Task: estimate the r²SCAN result for NbRh4Al5 (P4/mmm) (on the lattice of NbNi4Al5).
Answer: mean distance to the nearest neighbour 2.524 Å and mean distance from the Rh site to its 8 nearest neighbours 2.501 Å

Q: What does LAK give for MoZnAl2 (I-4m2)?
A: The density of states within about 0.2 eV of the Fermi level is 0.112 states/eV per atom.

Task: estimate the LDA result for RuIrGa2 (Fm-3m).
Answer: density of states within about 0.2 eV of the Fermi level 0.330 states/eV per atom

Task: estimate the MS0 result for Zr₂WNi (P4/mmm).
Answer: energy of formation -0.11 eV per atom

Q: What does r²SCAN give for ordered K₁.₅Rb₀.₅AuSb (Pm)?
A: The energy of formation is -0.61 eV per atom.

Q: What does LDA give for ordered Hf₀.₅Ti₀.₅SeTe (P3m1)?
A: The energy of formation is -1.00 eV per atom.

Q: What does LDA give for MgSc₂ZrO₆ (R3)?
A: The volume is 11.3 Å³ per atom.

Task: estimate the r²SCAN result for Ag₂ZnSiSe₃S (Pmn2₁).
Answer: density 5.151 g/cm³, mean distance to the nearest neighbour 2.323 Å, lattice constant a 7.702 Å, lattice constant b 7.281 Å, lattice constant c 6.647 Å and mean distance from S to its 4 nearest neighbours 2.392 Å

Q: What does GGA-PBEsol give for ordered Cd₀.₅Zn₀.₅In₂O₄ (R3m)?
A: The volume is 13.2 Å³ per atom.

Task: estimate the HSE result for Nb₆VZn (I4/mmm).
Answer: energy of formation 0.06 eV per atom

Experimentally, SnO2 (P42/mnm) has a formation enthalpy of -577.63 kJ/mol, or -1.9956 eV/atom (tetragonal, 298 K).
Task: estimate the SCAN result for rutile SnO₂ (P4₂/mnm).
Answer: energy of formation -1.94 eV per atom

Task: estimate the LDA (VWN) result for ordered BeTe₀.₅S₀.₅ (P2/m).
Answer: mean electron mass 0.50 electron masses

Q: What does GFN1-xTB (tight binding) give for AlB3PAs3 (Pm)?
A: The lowest optical phonon at the zone centre (negative if imaginary) is -77.66 cm⁻¹.

Q: What does GGA-PBEsol give for TaSi (Cmcm) (remark: doubtful)?
A: The mean Fermi velocity is 5.560 10⁵ m/s.

Task: estimate the HSE result for Sc₂ZrPdPt₂ (C2/c).
Answer: density of states within about 0.4 eV of the Fermi level 0.379 states/eV per atom

Q: What does GGA-PBEsol give for Cd₃In₃P₃Se₂S (Cm)?
A: The volume is 26.1 Å³ per atom.